Simulation summary

When Al$_3$BiO$_6$ [Cm, no. 8] is calculated with MACE-MPA-0 (machine-learned potential), the mean atomic volume is 12.1 Å³/atom.
We ran vdW-DF-cx on C$_4$NbZr$_3$ [R$\bar{3}$m, no. 166] and found that its near-Fermi-level density of states (DOS, window half-width ≈ 0.2 eV) is 0.273 states/eV per atom.
When AgF$_6$VZn [P$\bar{3}$1c, no. 163] is calculated with r2SCAN, the net spin moment is 0.22 μB per atom.
We ran PBE+D3(BJ) on NbPt3Se8 [P2/m] and found that its volumetric mass density is 8.722 g cm⁻³, its average nearest-neighbour interatomic distance is 2.537 Å, its lattice constant a is 5.340 Å, its unit-cell edge length b is 3.692 Å, its c is 12.65 Å and its conventional-cell β is 90.65 deg.